First-principles data

* wurtzite AlAs in P63mc: DFT-PBEsol lowest zone-center optical phonon frequency (negative if imaginary) 66.85 cm^-1, average lattice thermal conductivity at 300 K 59.55 W/(m K), phonon thermal conductivity perpendicular to the c-axis at 300 K 59.58 W/(m K), c-axis phonon thermal conductivity κph at T = 300 K 59.49 W/(m K), average lattice thermal conductivity of the isotopically pure crystal at 300 K 59.55 W/(m K); vs measured: AlAs (sphalerite, F-43m): thermal conductivity = 84 W/(m K) (300 K); AlAs (zincblende, F-43m): thermal conductivity = 91 W/(m K) (298 K), thermal conductivity = 0.91 W/(cm K), or 91 W/(m K) (300 K)
* Ag₂In in C2/c, #15: WC electronic DOS in a window of about ±0.4 eV centered on the Fermi energy 0.274 states/eV per atom
* chalcopyrite magnesium germanium phosphide: DFT-HSE06 a-axis lattice constant 5.754 Å, c-axis lattice parameter 10.61 Å, ρ 3.005 g/cc, nearest-neighbor distance averaged over all atoms 2.380 Å; vs measured: MgGeP2 (sphalerite, F-43m): density = 2.92 g/cm³ (298 K, X-ray)
* Sr₄N₂HBr in R3̄m, #166: DFT-HSE06 (remark: doubtful) harmonic mean of the directional hole effective masses 3.186 m_e
* Li₇TaO₆ in R3, #146, -1.2% (0001) biaxial strain: DFT-PBEsol static k value 13
* WVC₂ in Pmm2, #25: DFT-HSE06 enthalpy of formation -0.1 eV per atom
* Ag₂MgGeS₂Se₂ in Fmm2, #42: mBJ electron band mass 0.28 m_e
* Cd₃HgS₂Se₂ in R3m, #160, +2% (101̄0) biaxial strain: DFT-r2SCAN (remark: without LO-TO splitting) highest Γ-point phonon frequency 277 cm^-1
* MgAuCuSn in F-43m, on the lattice of MgNiCuSn: r2SCAN+rVV10 electronic DOS in a window of about ±0.2 eV centered on the Fermi energy 0.203 states/eV per atom, avg. Fermi velocity vF 10.70 10⁵ m/s, Drude plasma energy ħω_p averaged over directions 6.513 eV, orientation-averaged ρλ product 13.55 10⁻¹⁶ Ω m²
* RbTlHfF₆ in P312, #149: DFT-PBEsol relative permittivity εr (electronic contribution, averaged over directions) 2.202, long-wavelength refractive index n∞ averaged over polarisation directions 1.484, refractive index difference ne − no -0.096, lowest zone-center optical phonon frequency (negative if imaginary) -27.11 cm^-1
* ScIn₂N₃ in P3m1, #156: DFT-PBEsol lowest zone-center optical phonon frequency (negative if imaginary) 71.18 cm^-1
* eta-AuSn₄ in Ccce, #68, -1.6% (010) biaxial strain: DFT-HSE06 electronic DOS in a window of about ±0.2 eV centered on the Fermi energy 0.369 states/eV per atom, average in-plane normal stress (+ tensile, − compressive) -1.275 GPa
* Sc2InYN4 in P4mm: DFT-HSE06 theoretical direct gap Eg,dir 1.421 eV
* Fe2Si in P-3m1, +0.75% shear strain between [0001] and [11-20]: DFT-PBEsol lowest zone-center optical phonon frequency (negative if imaginary) 223.8 cm^-1
* CoNi2Pt3Cu6 in C2/m: SevenNet-0 (machine-learned potential) enthalpy of formation 0.0 eV per atom
* TiNbGe in P4/nmm, #129: DFT-PBEsol (remark: doubtful) bare c-axis plasma frequency ωp,c 2.912 eV, c-axis resistivity–mean free path product 24.67 10⁻¹⁶ Ω m²